Computed values

We ran transition-state theory on rev-vdW-DF2//r2SCAN+rVV10 on the reaction Ru(PhEt)(Et-chd) → Ru(PhEt)* + Et-chd (with further changes of bonds; Ru(PhEt)(Et-chd) = (1-ethyl-1,4-cyclohexadiene)(ethylbenzene)ruthenium) on α-cristobalite SiO2(101) surface with a single-silanol density of 4.9 nm⁻² (1.63 nm² cell, gas at 10 Pa) (remark: this method missed its lab check on sticking probabilities; a lower path may exist; other bonds change too; the saddle covers only part of the step; the saddle may be that of another motion; with estimated vibrations) and found that its lg(r_net / s⁻¹) per site, competing pathways excluded, T = 150 °C is -14.8, its lg(r_net / s⁻¹) per site, competing pathways excluded, T = 250 °C is -12.4, its lg(r_net / s⁻¹) per site, competing pathways excluded, T = 350 °C is -10.7 and its lg(r_net / s⁻¹) per site, competing pathways excluded, T = 450 °C is -9.5.